{"formula": "cubic Be1 Se1(111) surface", "sg": "F-43m", "case": "stepped slab, thickness 20.9 Å, in-plane cell 7.31 Å × 7.31 Å, cell angle 60°", "xc": "DFT-r2SCAN", "remark": "may depend on the slab's thickness; may be a surface state", "smaller of the 2 distinct ionization energies [eV]": 5.34, "larger of the 2 distinct ionization energies [eV]": 6.21}
{"formula": "zinc-blende GaAs", "sg": "F-43m", "case": "Cr on Ga's site, charge -1, spin 2, about Cs symmetry, nucleus: Ga with 4 As at 2.44 to 2.47 Å, 3.99 Å from the atom with the most spin, mean of 4 alike", "xc": "DD-PBE0 on HSE06 geometries", "remark": "the isotropic part lacks core polarization", "⁶⁹Ga isotropic hyperfine coupling [MHz]": 27.7, "axial hyperfine coupling constant b of ⁶⁹Ga (with A∥ = a + 2b) [MHz]": 0.48}
{"formula": "gaseous Hf(NH2NH)(CH3O)3", "xc": "ωB97X-D3(BJ)", "dipole moment μ [D]": 2.36}
{"formula": "non-crystalline In-Zn oxide of metal composition In:Zn = 2:1", "case": "O atom (bonded to 4 In; 3.57 Å from the defect) at an O vacancy holding one H (charge +1; as H on metal; the missing O was bonded to 4 In; nearest metals In at 1.9 Å, In at 2.4 Å, In at 2.4 Å, In at 2.8 Å and Zn at 3.5 Å)", "xc": "LAK on r2SCAN geometries", "remark": "such values missed their lab check; a learned potential made the glass", "nuclear quadrupole coupling constant C_Q of ¹⁷O [MHz]": -1.61}
{"formula": "MoS₂/WS₂/MoS₂ trilayer with AbA BcB AbA stacking (bottom to top)", "case": "stacking sequence read from the bottom up, capital letters denote anions, lattice-matched by strain", "xc": "rev-vdW-DF2", "remark": "not checked against measurements; this method probably binds layers somewhat too strongly", "interlayer adhesion energy per interface [meV/Å²]": 22.41}
{"formula": "the aqueous oxidation of the Si-Si bond of SiF3-Si(SiH3)2GeH3 (a cluster model of SiGe) by H2O2", "case": "3 further explicit waters, etchant at 1 mol/L, multistep oxidation", "xc": "ωB97M-V/SMD//B3LYP-D4", "remark": "this method missed its lab check", "electronic energy of the reactant complex relative to the isolated reactants [kJ/mol]": -30.6, "electronic energy ΔE of transition state 1 (hydrogen transfer and Si–O bond formation) referenced to the free reactants [kJ/mol]": -22.3, "electronic energy of the intermediate (IM, adduct) relative to the separated-reactant asymptote [kJ/mol]": -33.5, "electronic energy of the second transition state relative to the separated reactants, Si-O forms, Si-Si breaks, O-O breaks and H transfer [kJ/mol]": -0.2, "electronic energy of the product complex relative to the isolated reactants [kJ/mol]": -560.4}
{"formula": "amorphous InGaZnO₄ with 6.9 OH/nm²", "case": "band of the bend of OH bonded to Ga (one mode per cell) at the reacting site after the step O-SiH3* + H2O → O-SiH2(OH)* + H2 (earlier: SiH3(NiPr2) binds at O-H and loses NiPr2 as HNiPr2), cell area 1.2 nm²", "xc": "r2SCAN+rVV10", "remark": "such values missed their lab check in r2SCAN+rVV10; one small patch, and a learned potential made the glass; the product may have lower forms", "harm. freq. [1/cm]": 836}
{"formula": "m-HfO₂", "case": "V_O–N_O, at O sites with 4 Hf neighbors (average 2.20 Å) and 3 Hf neighbors (average 2.08 Å), spin moment 1 μB in the +2 charge state and 0 μB in the +1 charge state, with the +2 charge state in a metastable structure", "xc": "DFT-HSE06", "remark": "one charge is never the lowest (negative U)", "charge-state transition level (2+/+) referenced to the VBM [eV]": 0.82, "charge-state transition level (2+/+) under the CBM [eV]": 4.90}
{"formula": "Mo", "sg": "Im-3m", "case": "Pt on Mo's site at the ⟨100⟩ edge dislocation, Burgers vector ⟨100⟩, line along ⟨011⟩, glide plane (011), one defect per 8.9 Å of line", "xc": "RPBE on PBEsol geometries", "remark": "the same calculation in r2SCAN missed its lab check in other metals", "E_b to the dislocation, positive if attractive [eV]": 1.33}
{"formula": "alpha-Al2O3", "sg": "R-3c", "case": "Bi on Al's site, net spin 1 μB at charge -1 and 0 μB at charge -2", "xc": "HISS", "remark": "such values missed their lab check", "vertical absorption energy for exciting an electron from the defect at charge -2 to the conduction band [eV]": 3.17, "vertical emission energy for radiative hole capture at charge state -2 [eV]": 6.28}
{"formula": "reaction Ir(EtCp)(cod)* → Ir(cyclo[C(CH2CH2)CHCHCHCH])(cod)* + H* on Ir(100)", "case": "cod: 1,5-cyclooctadiene", "xc": "harmonic transition-state theory on r2SCAN+rVV10//rev-vdW-DF2", "remark": "the same calculation in rev-vdW-DF2 missed its lab check on barriers", "base-10 logarithm of the forward reaction rate constant in s⁻¹ at 200 °C": 9.9, "base-10 logarithm of the forward reaction rate constant in s⁻¹ at 300 °C": 10.4, "base-10 logarithm of the forward reaction rate constant in s⁻¹ at 400 °C": 10.7, "log10 of the reactive sticking coefficient at 300 °C": 0.0}
{"formula": "orthorhombic Si2 Ti1", "sg": "Cmcm", "case": "Mn diffusing by the vacancy mechanism, Ti-site substitution plus Ti vacancy, a < c < b cell convention, element-rich limits at the elemental phases or spontaneous vacancy onset, ignoring other compounds", "xc": "PBEsol on r2SCAN geometries", "remark": "the same calculation in r2SCAN missed its lab check; an upper bound; diffusion in real samples may be far faster", "Ti-rich activation energy for diffusion via equilibrium vacancies [eV]": 7.46, "Si-rich activation energy for diffusion via equilibrium vacancies [eV]": 5.44}
{"formula": "the aqueous cleavage of the Si-H bond of SiH(GeH3)(OH)-H (a cluster model of SiGe) by OH⁻", "case": "3 further explicit waters, etchant at 1 mol/L, associative path", "xc": "r2SCAN-D4/SMD//B3LYP-D4", "remark": "this method missed its lab check", "Gibbs free energy of the product complex relative to the separated reactants at 25 °C [kJ/mol]": -93.0}
{"formula": "Si–N bond cleavage in water of the SiRN model cluster Si(SiH₃)₃–NHSiH₃ by HF₂⁻", "case": "associative pathway, 3 additional explicit waters, etchant concentration 1 mol/L", "xc": "LC-ωPBE-D3(BJ)/SMD//B3LYP-D4", "remark": "this method missed its lab check; no saddle was found, so a constrained structure stands in for it", "ΔG(isolated reactants → transition state 2) for cleavage of the Si–N bond at 25 °C [kJ/mol]": 14.6}
{"formula": "monoclinic ZrO₂", "case": "Ge_Zr–Ge_Zr, lowest-energy structure taken separately for each charge", "xc": "DFT-r2SCAN", "remark": "not checked against measurements", "V_rel (q = 0) [Å^3]": -3.6, "biaxial strain coefficient of the formation energy, (001) plane, tensile strain positive, charge state q = 0 [meV/%]": 327, "formation energy change per unit tensile strain under [100] uniaxial stress, defect charge 0 [meV/%]": 41}
{"formula": "SiH₂I₂ on Ni/Si-terminated NiSi(111) + 0.6 iPr-dad/nm² precoverage", "case": "1.54 nm² cell, iPr-dad: 1,4-diisopropyl-1,4-diazabutadiene", "xc": "rev-vdW-DF2", "remark": "an adsorbed state may be short-lived", "net Bader charge of the adsorbate [e]": -0.62, "Δφ on adsorption [eV]": 0.05, "top harmonic vibrational frequency of the adsorbed species [1/cm]": 2158}
{"formula": "β-Si3N4", "sg": "P63/m", "case": "vacancy of N next to interstitial H, on the N site with 3 Si neighbours at a mean 1.73 Å, net spin 1 μB at charge +1 and 0 μB at charge 0, in a metastable form at charge 0", "xc": "DFT-HSE06", "remark": "one charge is never the lowest (negative U); such values missed their lab check", "emission FWHM at 0 K for electron capture in charge state +1 [eV]": 0.63}
{"formula": "Ru substituting for Sc at the Σ3 (112)[1-10] symmetric tilt grain boundary of L1₂ Al₃Sc", "case": "with 1.22 solute atoms per square nanometre", "xc": "r2SCAN + Landauer transport", "remark": "this method missed its lab check on pure metals' clean boundaries; may not be converged", "impurity-induced excess boundary resistance (resistance × area) [fΩ m²]": 0.22, "areal resistance [fΩ m²]": 1.99, "mean electron reflection probability [%]": 52.8, "Landauer conductance divided by cross-sectional area [×10¹⁵ S/m²]": 0.2651}
{"formula": "non-crystalline Ga-Zn oxide of metal composition Ga:Zn = 2:1", "case": "Ga atom (bonded to 4 O; 3.56 Å from the defect) at interstitial H (charge -1; as H on metal; nearest metals Ga at 1.5 Å, Zn at 2.4 Å, Ga at 2.5 Å, Ga at 2.9 Å and Ga at 3.3 Å)", "xc": "LAK on r2SCAN geometries", "remark": "such values missed their lab check; a learned potential made the glass; usually not the lowest form at this charge; the sign means little, as η is near 1", "⁷¹Ga C_Q [MHz]": 13.7}
{"formula": "reaction Ru(CH3)Cp(CO)2* → Ru(CH3)Cp(CO)* + CO* on Ru(0001) precovered with 7.5 NH per nm²", "case": "surface cell area 1.59 nm²", "xc": "harmonic transition-state theory on RPBE//rev-vdW-DF2", "remark": "the layer has a lower arrangement that the search missed; may be too fast, as any rise to the separated fragments isn't counted; the reactant is unbound in this method, so this means little", "base-10 logarithm of the forward reaction rate constant in s⁻¹ at 200 °C": 11.2, "base-10 logarithm of the forward reaction rate constant in s⁻¹ at 300 °C": 11.5, "base-10 logarithm of the forward reaction rate constant in s⁻¹ at 400 °C": 11.7}
{"formula": "Ni(CH₃N(CH₂)CH₂CH₂N(CH₃)CH₃)Cl₂(ads) on NiAl(100) (Al termination)", "xc": "rev-vdW-DF2", "smallest bond length between Ni of the adsorbate and Al of the surface [angstrom]": 2.37, "minimum Ni(ads)-Ni(surf) bond distance [angstrom]": 2.77, "smallest bond length between C of the adsorbate and Al of the surface [angstrom]": 2.04, "smallest bond length between N of the adsorbate and Al of the surface [angstrom]": 2.14, "smallest bond length between Cl of the adsorbate and Al of the surface [angstrom]": 2.25, "largest C-N bond length inside the adsorbate [angstrom]": 1.53}
{"formula": "gaseous V(tBu)Cl3", "case": "name: (tert-butyl)trichlorovanadium", "xc": "ωB97X-D3(BJ)", "charge on the V atom from Hirshfeld population analysis (HPA) [e]": 0.31, "sum of Hirshfeld atomic charges over the CMe₃ group [e]": 0.19, "minimum Hirshfeld atomic charge q(Cl) [e]": -0.18, "highest Hirshfeld charge on any Cl atom [e]": -0.15, "V Hirshfeld spin population": 1.01, "Hirshfeld spin population on the CMe3 ligand": -0.09}
{"formula": "P substituting for Si at the coincidence interface of Si-terminated CoSi2(111) with Si-terminated 3C-SiC(111)", "case": "one solute atom per 1.10 nm², matched at 9:13 surface cells, rotated by 13.9°, SiC strained by 1.5% and 1.5%", "xc": "DFT-r2SCAN", "remark": "not checked against measurements; an idealized interface, with no sites tried inside the SiC; includes a transfer of charge that parted faces wouldn't have", "surface segregation energy from a substitutional site in bulk CoSi₂ to the SiC fracture surface (negative if favorable) [eV]": -0.45}
{"formula": "α-cristobalite SiO2(101) with 4.9 single silanols per nm²", "case": "reaction O-SbCl2* + H2O + H2O → O-SbCl(OH)* + HCl + H2O (co-reactant's ligand exchange; following O-H* + SbCl3 → O-SbCl2* + HCl; the grafted Sb is bonded to one O of the surface), 1.63 nm² cell", "xc": "transition-state theory on r2SCAN+rVV10", "remark": "this method missed its lab check on barriers; the products lie above the transition state; the saddle may be that of another motion", "log10(k/s⁻¹) from the adsorbed state at 100 °C": 4.1, "log10(k/s⁻¹) from the adsorbed state at 200 °C": 5.7, "log10(k/s⁻¹) from the adsorbed state at 300 °C": 6.7, "log10(k/s⁻¹) from the adsorbed state at 400 °C": 7.4}
{"formula": "amorphous In-Ga-Zn-O (In:Ga:Zn = 1:1:2)", "case": "O atom (neighbours Ga at 1.81 Å (which has 4 O), Ga at 1.99 Å (4 O), In at 2.13 Å (4 O); 2.36 Å from the defect) at an O vacancy with one H 2.2 Å away (charge -1; as H on metal; the missing O was bonded to 2 Ga and 1 Zn; the metals nearest to the vacant site are Ga at 1.6 Å, Zn at 1.7 Å, Ga at 2.7 Å, Zn at 3.1 Å and Zn at 3.2 Å)", "xc": "LAK on r2SCAN geometries", "remark": "such values missed their lab check; a learned potential made the glass; metals trap two of the electrons, and in HSE06 such forms are almost never as stable as charge +1; includes a lasting rearrangement of the glass", "nuclear quadrupole coupling constant C_Q of ¹⁷O [MHz]": 4.34, "quadrupolar asymmetry parameter η_Q": 0.39}
{"formula": "zinc blende GaP", "case": "Agᵢ defect", "xc": "DFT-r2SCAN", "QTAIM charge of the Ag atom with the defect in the +1 charge state [e]": 0.18, "QTAIM charge of the Ag atom with the defect in the -1 charge state [e]": 0.06}
{"formula": "non-crystalline In-Zn oxide of metal composition In:Zn = 1:3", "case": "O atom (bonded to 1 In and 3 Zn; 3.73 Å from the defect) at an O vacancy with one H 3.4 Å away (charge -1; as H on metal; the missing O was bonded to 4 Zn; the metals nearest to the vacant site are In at 1.8 Å, Zn at 1.9 Å, Zn at 1.9 Å, Zn at 2.7 Å and Zn at 3.1 Å)", "xc": "LAK on r2SCAN geometries", "remark": "such values missed their lab check; a learned potential made the glass; it may ionize in a larger cell; metals trap two of the electrons, and in HSE06 such forms are almost never as stable as charge +1", "nuclear quadrupole coupling constant C_Q of ¹⁷O [MHz]": 2.41}
{"formula": "C on Si's site near the interface of SiO2 on Si(001) (model 3)", "case": "1.4 Å into the amorphous SiO2 from interface 2, at a site bonded to 4 O", "xc": "DFT-HSE06", "remark": "one site in one model; one charge is only metastable; this method missed its lab check; includes rebonding", "charge transition level above the Si VBM for -1 → 0, at the fixed geometry of the initial charge state [eV]": 0.22, "E(q = 0, geometry of q = -1) − E(q = 0, relaxed geometry) [eV]": 2.45, "mass-weighted displacement ΔQ between charge states 0 and -1 [amu^½ Å]": 14.5}
{"formula": "non-crystalline Ga-Zn oxide of metal composition Ga:Zn = 1:1", "case": "O atom (bonded to 2 Ga and 2 Zn at 1.87 to 2.10 Å), sample 8, generated by quenching, no defect introduced", "xc": "LAK on r2SCAN geometries", "remark": "such values missed their lab check; a learned potential made the glass", "nuclear quadrupole coupling constant C_Q of ¹⁷O [MHz]": -1.78}
{"formula": "zircon-type HfSiO₄", "case": "Ge_Hf defect, spin state with total moment 1 μB for defect charge -1 and 0 μB for defect charge -2", "xc": "DD-r2SCAN", "remark": "one charge is never the lowest (negative U); other motions may carry the capture; such barriers missed their lab check, and real ones can be far lower", "nonradiative hole capture barrier in the Marcus approximation, charge state -2 before capture [eV]": 1.55}
{"formula": "non-crystalline Ga-Zn oxide of metal composition Ga:Zn = 1:2", "case": "Zn atom (neighbours O at 1.94, 1.95, 1.97 and 2.05 Å; nearest metal Zn at 2.74 Å), sample 5, generated by quenching, no defect introduced", "xc": "HSE06 ΔSCF on r2SCAN geometries", "remark": "not checked against measurements; a learned potential made the glass", "ΔE_B(Zn 2p) with respect to the pristine-film Zn average [eV]": 0.19}
{"formula": "Si2N2O", "sg": "Cmc21", "case": "Cu migration by the interstitial mechanism, path: the lowest for long-range travel along one line, charge 0", "xc": "DFT-r2SCAN", "remark": "the supercell may bias an open shell's anisotropy; not checked against measurements", "dE_m/dε for in-plane biaxial strain, (001) plane (ε > 0 in tension) [meV/%]": -49, "strain coefficient of the migration energy under uniaxial tension along [100] [meV/%]": -15}